Computed values

orthorhombic TiNiSi(100) surface [Pnma], slab thickness = 9.1 Å | PET-OMat-S (machine-learned potential) | surface energy γ 2.50 J/m²
Pt2GeSi(010) surface [P2_1/m], slab thickness = 3.6 Å | r²SCAN (remark: doubtful: it includes the strain energy of another functional's geometry) | surface energy γ 0.99 J/m²
NiCuSe2S2(110) surface [P2/m], slab thickness = 5.8 Å | GGA-PBEsol | surface energy γ 0.27 J/m²
Nb2AsP [Imm2], (010) surface, 6.8 Å film | GGA-PBEsol | surface energy γ 2.69 J/m²
AlTaCSi [R3m], (11-20) surface, 6.1 Å film | GGA-PBE | surface energy γ 1.82 J/m²
GaAlNAs(11-20) surface [R3m], slab thickness = 3.6 Å | GGA-PBEsol (remark: doubtful: it includes the strain energy of another functional's geometry) | surface energy γ 0.35 J/m²
VRuO4(010) surface [P2_1/c], slab thickness = 7.1 Å | SevenNet-0 (machine-learned potential) | surface energy γ 1.03 J/m²
BaCaZr2O6(100) surface [Imm2], slab thickness = 11.7 Å | LDA (remark: doubtful: it includes the strain energy of another functional's geometry) | surface energy γ 1.27 J/m²